DFT results

Formula & System & Theory & Remark & Result \\
\hline
a-SiO$_{2}$ surface with an areal OH density of 4.1 × 10¹⁴ cm⁻² & reaction O-H* + SiH2(NHtBu)2 → O-SiH(NHtBu)2* + H2 (first ligand exchange), 1.45 nm² cell & r2SCAN+rVV10 & not checked against measurements; one patch of a glass that a learned potential made & ΔE$_{ads}$ of the pre-reaction complex (negative when bound) -1.32 eV; E(separated products) − E(separated reactants) -1.96 eV; E(separated products) − E(separated reactants) at the best site found -2.17 eV; energy of the adsorbed products relative to the separated reactants, prior to desorption -2.04 eV; E$_{des}$ of the gas-phase product 0.07 eV \\
H-covered Si(001)-2×1 with rebonded SB steps & reaction SiH4(g) + H* → SiH3* + H2(g) (exchange with a surface group; the molecule's Si atom gives one of its own H atoms to the leaving group, and takes the surface's) at a surface Si atom that is rebonded to a step, 4.73 nm² cell & ωB97M-V//r2SCAN+rVV10 with a CCSD(T) cluster correction & not checked against measurements & adsorption energy of the reactant before it reacts (negative values mean binding) -0.26 eV; energy of reaction between isolated reactants and isolated products -0.13 eV; ΔE$_{rxn}$ from the separated reactants to the adsorbed products, prior to desorption -0.20 eV; desorption energy of the gas-phase product 0.07 eV \\